First-principles data

| compound | case | method | maximum backward pull on the departing fragment [eV/Å] | vertical rise of the escaping fragment at the force maximum [Å] |
|---|---|---|---|---|
| clean Mo(110) + 14.3 H/nm² | recoil ejection of MoH from the surface, kick along the outward normal to the group MoH as a whole with ligands that it shared with its neighbours, which has 10 Mo-Mo, 2 Mo-H and 2 H-Mo bonds to the surface and whose Mo lies 1.08 Å below the highest atom, 0.84 nm² cell at 0 K, one trajectory after a recoil of 8.426 eV, the departing fragment being the kicked atoms with any ligands that hung on them, less any that have broken away | r2SCAN molecular dynamics | 3.37 | 0.56 |
| bare β-Si₃N₄(10-10) after 2 N → 3 O substitution at 6.0 nm⁻² | recoil ejection of SiO3 from the surface, kick along the outward normal to the group SiO3 as a whole with ligands that it shared with its neighbours, which has 1 Si-O and 3 O-Si bonds to the surface and whose Si lies 2.42 Å below the highest atom, 1.32 nm² cell at 0 K, one trajectory after a recoil of 29.67 eV, the departing fragment being the kicked atoms with any ligands that hung on them, less any that have broken away | r2SCAN molecular dynamics | 11.97 | 0.62 |
| initially bare Al(111), then modified (added Br: 1.2 per nm²) | recoil ejection of Br from the surface, kick along the outward normal to the Br atom, which has 1 Br-Al bond to the surface and is outermost, 0.83 nm² cell at 0 K, one trajectory after a recoil of 3.66 eV, the departing fragment being the kicked atoms with any ligands that hung on them, less any that have broken away | r2SCAN molecular dynamics | 2.03 | 2.09 |